First-principles data

Within LDA, neutral S on the Bi site (SBi) in rhombohedral thallium bismuth sulfide (space group R-3m) (28 atoms/cell) (remark: doubtful) is found to have a calculated energy gap between occupied and unoccupied states of 0.000 eV.
A neutral vacant Te site (VTe) (next to 4 Bi, 1 In and 1 Sb) in a sheet of Bi2InSbTe6 (20 atoms/cell) was studied in SCAN, where its calculated energy gap between occupied and unoccupied states equals 0.000 eV.
Ga-site C (CGa) in rhombohedral gallium(II) sulfide (space group R-3m) (12.5% C-doped) was studied in rev-vdW-DF2, where its calculated energy gap between occupied and unoccupied states equals 0.000 eV.
Within PBE, C substituting for N (3-fold site) in V2SiN2S2 (space group P-6m2) (under -2.4% of biaxial strain in the (0001) plane (on the ordered crystal's own axes), 1 in 8) is found to have a calculated energy gap between occupied and unoccupied states of 0.000 eV.